According to r2SCAN, Ba2ZnSi3 (Fmmm) has a density of 4.55 g/cc, an E_coh of 3.76 eV per atom and a DOS(E_F) of 0.49 per eV per atom.